Calculated properties

Q: What does CCSD(T)//ωB97X-D3(BJ) give for the gas-phase dissociation SiMe3(CF3) → SiMe2(CF3) + CH3 (remark: not checked against measurements)?
A: The bond dissociation energy D_0 is 4.01 eV.

Task: estimate the r²SCAN-D4//ωB97X-D3(BJ) result for the gas-phase dissociation MgCp2(OH2) → MgCp2 + H2O (remark: not checked against measurements).
Answer: bond dissociation energy D_0 0.25 eV

Q: What does r²SCAN-D4//ωB97X-D3(BJ) give for the gas-phase dissociation MoF5(NiPr2) → MoF5 + NiPr2 (remark: not checked against measurements)?
A: The bond dissociation energy D_0 is 2.18 eV.

Q: What does ωB97M-V//ωB97X-D3(BJ) give for the gas-phase dissociation ScCl2(NMe2) → ScCl(NMe2) + Cl (remark: not checked against measurements)?
A: The bond dissociation energy D_0 is 5.39 eV.

Q: What does CCSD(T)//ωB97X-D3(BJ) give for the gas-phase dissociation ZnEt2(NH3) → ZnEt(NH3) + C2H5 (remark: not checked against measurements)?
A: The bond dissociation energy D_0 is 3.00 eV.

Q: What does CCSD(T)//ωB97X-D3(BJ) give for the gas-phase dissociation MoCpCl(CO) → MoCp(CO) + Cl (remark: not checked against measurements; some of this molecule's thresholds have a large triples correction; a ground state's spin is unsure)?
A: The bond dissociation energy D_0 is 4.46 eV.

Task: estimate the ωB97M-V//ωB97X-D3(BJ) result for the gas-phase dissociation YH(tBu)2 → YH(tBu) + tBu (remark: not checked against measurements).
Answer: bond dissociation energy D_0 2.54 eV

Task: estimate the ωB97M-V//ωB97X-D3(BJ) result for the gas-phase dissociation Sb(NCO)3 → Sb(NCO)2 + NCO (remark: not checked against measurements).
Answer: bond dissociation energy D_0 3.35 eV